{"formula": "monoclinic ZrGeSi2O8", "sg": "No. 12", "case": "+2.4% biaxial strain in the (001) plane", "xc": "r²SCAN", "harmonic average of the effective mass of holes over crystal directions [m_e]": 1.591, "strain energy [meV per atom]": 13.88, "direction-averaged in-plane stress σip (positive for tension) [GPa]": 10.04}
{"formula": "monoclinic Li2PbO2", "sg": "No. 15", "xc": "mBJ", "remark": "doubtful", "harmonic average of the effective mass of holes over crystal directions [m_e]": 1.984}
{"formula": "Pb2ZrSnO6", "sg": "Cm", "case": "+2.4% biaxial strain in the (001) plane", "xc": "GGA-PBEsol", "remark": "doubtful", "harmonic average of the effective mass of holes over crystal directions [m_e]": 1.288}
{"formula": "rhombohedral LaBiFe2O6", "sg": "No. 146", "xc": "DFT-LDA", "remark": "doubtful", "harmonic average of the effective mass of holes over crystal directions [m_e]": 3.128}